Computed values

[HSE06@PBE] BiSbTe3, 2D sheet: calculated smallest direct gap = 1.399 eV